crystal  space group  case  theory  result
Sr3Ca6Sn2GeS12  P3m1  -  r²SCAN+rVV10  density ρ 3.41 g/cm³; ΔE vs. competing phases 32 meV/atom; cohesive energy per atom 4.75 eV per atom
Tl4Si2Te5Se  P21  temperature: 600, bands: hse06, carriers: electrons, doping: 19  perturbation theory (r²SCAN)  high-frequency dielectric constant used as input to AMSET 11.4